Simulation summary

Formula & Space group & Functional & Average net Bader charge per Y atom [e] & Average net Bader charge per Zn atom [e] & Average net Bader charge per Ga atom [e] \\
\hline
orthorhombic intermetallic Y6Zn2Ga & Immm, #71 & r2SCAN meta-GGA & 1.05 & -1.91 & -2.49 \\